| Crystal | Symmetry | System | Method | Remark | Result |
|---|---|---|---|---|---|
| corundum (Al2O3) | - | Y_Al-Zr_Al complex, in its lowest form at each charge | HSE06 | the supercell may bias an open shell's anisotropy; not checked against measurements | formation enthalpy change ΔH_f of the defect (q = -1, E_F = E_VBM) at -1.5% hydrostatic volumetric strain 708 meV; formation enthalpy change ΔH_f of the defect (q = -1, E_F = E_VBM) at +1.5% hydrostatic volumetric strain -690 meV; strain-induced shift in formation energy under -2% in-plane biaxial strain on (001), q = -1, E_F = E_VBM 1432 meV; strain-induced shift in formation energy under +2% in-plane biaxial strain on (001), q = -1, E_F = E_VBM -1624 meV; strain-induced shift in formation energy for the lowest-energy defect orientation, uniaxial stress along [100], -1% strain, q = -1, E_F = E_VBM 226 meV; strain-induced shift in formation energy for the lowest-energy defect orientation, uniaxial stress along [100], +1% strain, q = -1, E_F = E_VBM -334 meV |
| Si | - | Al_Si-Cr_i complex, in its lowest form at each charge | HSE06 | - | formation energy change ΔE_form of the defect in charge state 0 for a -1.5% hydrostatic change in cell volume 119 meV; formation energy change ΔE_form of the defect in charge state 0 for a +1.5% hydrostatic change in cell volume -116 meV; ΔE_f at -2% biaxial strain in the (001) plane, lowest-energy defect orientation, q = 0 193 meV; ΔE_f at +2% biaxial strain in the (001) plane, lowest-energy defect orientation, q = 0 -200 meV; strain-induced shift in formation energy for the lowest-energy defect orientation, uniaxial stress along [110], -1% strain, q = 0 38 meV; strain-induced shift in formation energy for the lowest-energy defect orientation, uniaxial stress along [110], +1% strain, q = 0 -53 meV |
| zinc-blende GaP | F-43m | S on P's site, in its lowest form at each charge | HSE06 | not checked against measurements | formation enthalpy change ΔH_f of the defect (q = +1, E_F = E_VBM) at -1.5% hydrostatic volumetric strain 17 meV; formation enthalpy change ΔH_f of the defect (q = +1, E_F = E_VBM) at +1.5% hydrostatic volumetric strain -17 meV; strain-induced shift in formation energy under -2% in-plane biaxial strain on (001), q = +1, E_F = E_VBM 101 meV; strain-induced shift in formation energy under +2% in-plane biaxial strain on (001), q = +1, E_F = E_VBM 106 meV; formation energy relative to the unstrained crystal at -1% strain under [110] uniaxial stress, charge +1, Fermi energy at the valence band edge 66 meV; formation energy relative to the unstrained crystal at +1% strain under [110] uniaxial stress, charge +1, Fermi energy at the valence band edge 27 meV |
| zinc-blende AlAs | F-43m | Sn on Al's site, in its lowest form at each charge | HSE06 | not checked against measurements | formation enthalpy change ΔH_f of the defect (q = +1, E_F = E_VBM) at -1.5% hydrostatic volumetric strain 70 meV; formation enthalpy change ΔH_f of the defect (q = +1, E_F = E_VBM) at +1.5% hydrostatic volumetric strain -66 meV; strain-induced shift in formation energy under -2% in-plane biaxial strain on (001), q = +1, E_F = E_VBM 171 meV; strain-induced shift in formation energy under +2% in-plane biaxial strain on (001), q = +1, E_F = E_VBM 34 meV; formation energy relative to the unstrained crystal at -1% strain under [110] uniaxial stress, charge +1, Fermi energy at the valence band edge 85 meV; formation energy relative to the unstrained crystal at +1% strain under [110] uniaxial stress, charge +1, Fermi energy at the valence band edge 8 meV |
| rutile SnO2 | - | F_O-In_Sn complex, in its lowest form at each charge | HSE06 | the supercell may bias an open shell's anisotropy; not checked against measurements | formation enthalpy change ΔH_f of the defect (q = +1, E_F = E_VBM) at -1.5% hydrostatic volumetric strain 110 meV; formation enthalpy change ΔH_f of the defect (q = +1, E_F = E_VBM) at +1.5% hydrostatic volumetric strain -111 meV; strain-induced shift in formation energy under -2% in-plane biaxial strain on (001), q = +1, E_F = E_VBM 139 meV; strain-induced shift in formation energy under +2% in-plane biaxial strain on (001), q = +1, E_F = E_VBM -161 meV; formation energy relative to the unstrained crystal at -1% strain under [100] uniaxial stress, charge +1, Fermi energy at the valence band edge 12 meV; formation energy relative to the unstrained crystal at +1% strain under [100] uniaxial stress, charge +1, Fermi energy at the valence band edge -21 meV |
| InP | - | Pd_In center, in its lowest form at each charge | HSE06 | the spin is unsure | formation enthalpy change ΔH_f of the defect (q = -1, E_F = E_VBM) at -1.5% hydrostatic volumetric strain -84 meV; formation enthalpy change ΔH_f of the defect (q = -1, E_F = E_VBM) at +1.5% hydrostatic volumetric strain 79 meV; formation energy relative to the unstrained crystal at -2% biaxial strain in the (001) plane, most stable orientation, defect charge -1, Fermi energy at the valence band edge -285 meV; formation energy relative to the unstrained crystal at +2% biaxial strain in the (001) plane, most stable orientation, defect charge -1, Fermi energy at the valence band edge -104 meV; strain-induced shift in formation energy for the lowest-energy defect orientation, uniaxial stress along [110], -1% strain, q = -1, E_F = E_VBM -94 meV; strain-induced shift in formation energy for the lowest-energy defect orientation, uniaxial stress along [110], +1% strain, q = -1, E_F = E_VBM -60 meV |
| wurtzite ZnO | P63mc | Ag on Zn's site, in its lowest form at each charge | HSE06 | not checked against measurements | formation enthalpy change ΔH_f of the defect (q = -1, E_F = E_VBM) at -1.5% hydrostatic volumetric strain 101 meV; formation enthalpy change ΔH_f of the defect (q = -1, E_F = E_VBM) at +1.5% hydrostatic volumetric strain -101 meV; strain-induced shift in formation energy under -2% in-plane biaxial strain on (001), q = -1, E_F = E_VBM 93 meV; strain-induced shift in formation energy under +2% in-plane biaxial strain on (001), q = -1, E_F = E_VBM -139 meV; strain-induced shift in formation energy for the lowest-energy defect orientation, uniaxial stress along [100], -1% strain, q = -1, E_F = E_VBM -2 meV; strain-induced shift in formation energy for the lowest-energy defect orientation, uniaxial stress along [100], +1% strain, q = -1, E_F = E_VBM -35 meV |
| low quartz (SiO2) | - | Mg_Si-F_i complex, in its lowest form at each charge | HSE06 | the supercell may bias an open shell's anisotropy; not checked against measurements | formation enthalpy change ΔH_f of the defect (q = -2, E_F = E_VBM) at -1.5% hydrostatic volumetric strain 72 meV; formation enthalpy change ΔH_f of the defect (q = -2, E_F = E_VBM) at +1.5% hydrostatic volumetric strain -71 meV; strain-induced shift in formation energy under -2% in-plane biaxial strain on (001), q = -2, E_F = E_VBM 190 meV; strain-induced shift in formation energy for the lowest-energy defect orientation, uniaxial stress along [100], -1% strain, q = -2, E_F = E_VBM 23 meV; strain-induced shift in formation energy for the lowest-energy defect orientation, uniaxial stress along [100], +1% strain, q = -2, E_F = E_VBM -93 meV |
| 4H-SiC | P63mc | N_i-N_i complex, in its lowest form at each charge | HSE06 | not checked against measurements | formation enthalpy change ΔH_f of the defect (q = -2, E_F = E_VBM) at -1.5% hydrostatic volumetric strain 419 meV; formation enthalpy change ΔH_f of the defect (q = -2, E_F = E_VBM) at +1.5% hydrostatic volumetric strain -408 meV; strain-induced shift in formation energy under -2% in-plane biaxial strain on (001), q = -2, E_F = E_VBM 739 meV; strain-induced shift in formation energy under +2% in-plane biaxial strain on (001), q = -2, E_F = E_VBM -1081 meV; strain-induced shift in formation energy for the lowest-energy defect orientation, uniaxial stress along [100], -1% strain, q = -2, E_F = E_VBM -36 meV; strain-induced shift in formation energy for the lowest-energy defect orientation, uniaxial stress along [100], +1% strain, q = -2, E_F = E_VBM -286 meV |
| CdTe | - | P_Te-H_i complex, in its lowest form at each charge | HSE06 | not checked against measurements | formation energy change ΔE_form of the defect in charge state 0 for a -1.5% hydrostatic change in cell volume -13 meV; formation energy change ΔE_form of the defect in charge state 0 for a +1.5% hydrostatic change in cell volume 10 meV; ΔE_f at -2% biaxial strain in the (001) plane, lowest-energy defect orientation, q = 0 -18 meV; ΔE_f at +2% biaxial strain in the (001) plane, lowest-energy defect orientation, q = 0 4 meV; strain-induced shift in formation energy for the lowest-energy defect orientation, uniaxial stress along [110], -1% strain, q = 0 -8 meV; strain-induced shift in formation energy for the lowest-energy defect orientation, uniaxial stress along [110], +1% strain, q = 0 -5 meV |
| β-Si3N4 | - | Fe_Si center, in its lowest form at each charge | HSE06 | the supercell may bias an open shell's anisotropy; not checked against measurements | formation enthalpy change ΔH_f of the defect (q = -1, E_F = E_VBM) at -1.5% hydrostatic volumetric strain 188 meV; formation enthalpy change ΔH_f of the defect (q = -1, E_F = E_VBM) at +1.5% hydrostatic volumetric strain -186 meV; strain-induced shift in formation energy under -2% in-plane biaxial strain on (001), q = -1, E_F = E_VBM 313 meV; strain-induced shift in formation energy under +2% in-plane biaxial strain on (001), q = -1, E_F = E_VBM -352 meV; strain-induced shift in formation energy for the lowest-energy defect orientation, uniaxial stress along [100], -1% strain, q = -1, E_F = E_VBM 15 meV; strain-induced shift in formation energy for the lowest-energy defect orientation, uniaxial stress along [100], +1% strain, q = -1, E_F = E_VBM -74 meV |
| monoclinic HfO2 | P21/c | La_Hf-S_O complex, in its lowest form at each charge | HSE06 | not checked against measurements | formation enthalpy change ΔH_f of the defect (q = +1, E_F = E_VBM) at -1.5% hydrostatic volumetric strain 361 meV; formation enthalpy change ΔH_f of the defect (q = +1, E_F = E_VBM) at +1.5% hydrostatic volumetric strain -390 meV; strain-induced shift in formation energy under -2% in-plane biaxial strain on (001), q = +1, E_F = E_VBM 966 meV; strain-induced shift in formation energy under +2% in-plane biaxial strain on (001), q = +1, E_F = E_VBM -975 meV; formation energy relative to the unstrained crystal at -1% strain under [100] uniaxial stress, charge +1, Fermi energy at the valence band edge 131 meV; formation energy relative to the unstrained crystal at +1% strain under [100] uniaxial stress, charge +1, Fermi energy at the valence band edge -144 meV |
| Ge | - | N_Ge-Sn_Ge complex, in its lowest form at each charge | HSE06 | - | formation energy change ΔE_form of the defect in charge state 0 for a -1.5% hydrostatic change in cell volume -93 meV; formation energy change ΔE_form of the defect in charge state 0 for a +1.5% hydrostatic change in cell volume 86 meV; ΔE_f at -2% biaxial strain in the (001) plane, lowest-energy defect orientation, q = 0 -191 meV; ΔE_f at +2% biaxial strain in the (001) plane, lowest-energy defect orientation, q = 0 124 meV; strain-induced shift in formation energy for the lowest-energy defect orientation, uniaxial stress along [110], -1% strain, q = 0 -44 meV; strain-induced shift in formation energy for the lowest-energy defect orientation, uniaxial stress along [110], +1% strain, q = 0 30 meV |
| wurtzite AlN | P63mc | Li on Al's site next to Zn on Al's site, in its lowest form at each charge | HSE06 | the spin is unsure; not checked against measurements | formation energy change ΔE_form of the defect in charge state 0 for a -1.5% hydrostatic change in cell volume 159 meV; formation energy change ΔE_form of the defect in charge state 0 for a +1.5% hydrostatic change in cell volume -166 meV; E_form(ε_biax = -2%) − E_form(ε_biax = 0), (001) plane, q = 0 345 meV; E_form(ε_biax = +2%) − E_form(ε_biax = 0), (001) plane, q = 0 -459 meV; strain-induced shift in formation energy for the lowest-energy defect orientation, uniaxial stress along [100], -1% strain, q = 0 64 meV; strain-induced shift in formation energy for the lowest-energy defect orientation, uniaxial stress along [100], +1% strain, q = 0 -80 meV |
| MgO | - | Al_Mg-N_O complex, in its lowest form at each charge | HSE06 | the supercell may bias an open shell's anisotropy; not checked against measurements | formation enthalpy change ΔH_f of the defect (q = +1, E_F = E_VBM) at -1.5% hydrostatic volumetric strain -11 meV; formation enthalpy change ΔH_f of the defect (q = +1, E_F = E_VBM) at +1.5% hydrostatic volumetric strain 11 meV; formation energy relative to the unstrained crystal at -2% biaxial strain in the (001) plane, most stable orientation, defect charge +1, Fermi energy at the valence band edge 17 meV; formation energy relative to the unstrained crystal at +2% biaxial strain in the (001) plane, most stable orientation, defect charge +1, Fermi energy at the valence band edge 28 meV; strain-induced shift in formation energy for the lowest-energy defect orientation, uniaxial stress along [110], -1% strain, q = +1, E_F = E_VBM -2 meV; strain-induced shift in formation energy for the lowest-energy defect orientation, uniaxial stress along [110], +1% strain, q = +1, E_F = E_VBM 16 meV |
| wurtzite BeO | P63mc | B_Be-H_i complex, in its lowest form at each charge | HSE06 | not checked against measurements | formation enthalpy change ΔH_f of the defect (q = -2, E_F = E_VBM) at -1.5% hydrostatic volumetric strain 338 meV; formation enthalpy change ΔH_f of the defect (q = -2, E_F = E_VBM) at +1.5% hydrostatic volumetric strain -336 meV; strain-induced shift in formation energy under -2% in-plane biaxial strain on (001), q = -2, E_F = E_VBM 758 meV; strain-induced shift in formation energy under +2% in-plane biaxial strain on (001), q = -2, E_F = E_VBM -1082 meV; strain-induced shift in formation energy for the lowest-energy defect orientation, uniaxial stress along [100], -1% strain, q = -2, E_F = E_VBM 102 meV; strain-induced shift in formation energy for the lowest-energy defect orientation, uniaxial stress along [100], +1% strain, q = -2, E_F = E_VBM -252 meV |